{"compound": "tin molybdenum sulfide SnMoS₄", "space_group": "#187", "system": "+4.5% uniaxial strain along [0001]", "method": "r2SCAN+rVV10", "strain energy [meV atom⁻¹]": 3.689, "σ (uniaxial, tension positive) [GPa]": 1.289}
{"compound": "ordered Sn₀.₂₅Ge₀.₂₅Si₀.₅O₂", "space_group": "#35", "system": "+1.6% biaxial strain in the (100) plane", "method": "PBEsol", "mean atomic volume [A^3/atom]": 10}
{"compound": "KBaZrNbO6", "space_group": "F-43m", "method": "PBEsol", "remark": "doubtful", "reciprocal of the direction-averaged inverse hole effective mass [m₀]": 1.382}
{"compound": "HfZr2TiO8", "space_group": "C222", "system": "+1% biaxial strain in the (001) plane", "method": "PET-OMAD-S (machine-learned potential)", "strain energy [meV atom⁻¹]": 1.398, "average in-plane normal stress (+ tensile, − compressive) [GPa]": 1.700}
{"compound": "ordered In₀.₅Ga₀.₅Bi", "space_group": "#123", "system": "+4.5% biaxial strain in the (001) plane", "method": "PET-OMat-S (machine-learned potential)", "remark": "doubtful: it relaxed to a cell whose proportions differ from the given one's by over 8%", "mean atomic volume [A^3/atom]": 30}
{"compound": "germanium(II) sulfide (GeS)", "system": "2D sheet", "method": "LAK", "conduction-band effective mass [m₀]": 0.11}
{"compound": "In2GaN3", "space_group": "P-3m1", "method": "PBE0@PBE", "calculated direct band gap [eV]": 2.468}
{"compound": "Pt₂Si₃C₃Sn₂", "space_group": "#156", "system": "+2.4% biaxial strain in the (11-20) plane, other dimensions held", "method": "rVV10", "average nearest-neighbor distance ⟨d_NN⟩ [Å]": 2.135, "minimum first-shell distance around Sn [Å]": 2.183, "distance from tin to the furthest atom in its first coordination sphere [Å]": 2.345}